Computed values

According to HISS, Na on the Ga site in β-gallium oxide (#12) (Ga site type: 6 × O at mean 2.00 Å, spin polarization 0 μB at q = 0 and 1 μB at q = -1) (remark: a lower electronic state was found; such values missed their lab check) has an E(q = 0, R_eq of q = -1) − E(q = 0, R_eq of q = 0) of 3.24 eV.
According to DD-r2SCAN, C at an interstitial site in silicon (spin-polarized, total moment 1 μB at charge state +1 and 0 μB at charge state 0) (remark: such values missed their lab check) has an E(q = +1, R_eq of q = 0) − E(q = +1, R_eq of q = +1) of 0.10 eV, a dimensionless Huang–Rhys coupling constant S for the defect relaxing in charge state +1 from its charge 0 geometry of 3.0, an effective phonon frequency ħΩ for charge state +1 in the +1/0 configuration coordinate diagram of 33 meV, an E(q = 0, R_eq of q = +1) − E(q = 0, R_eq of q = 0) of 0.11 eV, a dimensionless Huang–Rhys coupling constant S for the defect relaxing in charge state 0 from its charge +1 geometry of 3.0 and an effective phonon frequency ħΩ for charge state 0 in the +1/0 configuration coordinate diagram of 35 meV.
At the r2SCAN level, N on O's site next to a vacancy of O in monoclinic HfO2 (P21/c) (on the O site with 4 Hf neighbours at a mean 2.20 Å and the O site with 3 Hf neighbours at a mean 2.08 Å, net spin 1 μB at charge +2 and 0 μB at charge +1, in a metastable form at charge +2) (remark: one charge is never the lowest (negative U); from an extrapolated curve; such values missed their lab check) shows an E(q = +2, R_eq of q = +1) − E(q = +2, R_eq of q = +2) of 0.95 eV and a dimensionless Huang–Rhys coupling constant S for the defect relaxing in charge state +2 from its charge +1 geometry of 34.
At the r2SCAN level, Mo at an interstitial site in alpha-alumina (#167) (spin-polarized, total moment 2 μB at charge state +4 and 3 μB at charge state +3) (remark: the same atoms are lower as another defect; an unsure charge correction; such values missed their lab check) shows an E(q = +4, R_eq of q = +3) − E(q = +4, R_eq of q = +4) of 1.05 eV, a dimensionless Huang–Rhys coupling constant S for the defect relaxing in charge state +4 from its charge +3 geometry of 12, an effective phonon frequency ħΩ for charge state +4 in the +4/+3 configuration coordinate diagram of 80 meV, an E(q = +3, R_eq of q = +4) − E(q = +3, R_eq of q = +3) of 1.10 eV, a dimensionless Huang–Rhys coupling constant S for the defect relaxing in charge state +3 from its charge +4 geometry of 12 and an effective phonon frequency ħΩ for charge state +3 in the +4/+3 configuration coordinate diagram of 81 meV.
At the HISS level, Al on the Si site paired with a vacancy on the Si sublattice in 4H-silicon carbide (h and k Si sites, moment 1 μB for q = 0 and 2 μB for q = -1, metastable structure for q = 0) (remark: the same atoms are lower as another defect; may be a broken-symmetry spin state; the spin is unsure; the pair isn't bound at some charges; such values missed their lab check) shows an E(q = 0, R_eq of q = -1) − E(q = 0, R_eq of q = 0) of 0.39 eV, a dimensionless Huang–Rhys coupling constant S for the defect relaxing in charge state 0 from its charge -1 geometry of 6.4, an effective phonon frequency ħΩ for charge state 0 in the 0/-1 configuration coordinate diagram of 52 meV, an E(q = -1, R_eq of q = 0) − E(q = -1, R_eq of q = -1) of 0.43 eV, a dimensionless Huang–Rhys coupling constant S for the defect relaxing in charge state -1 from its charge 0 geometry of 7.3 and an effective phonon frequency ħΩ for charge state -1 in the 0/-1 configuration coordinate diagram of 52 meV.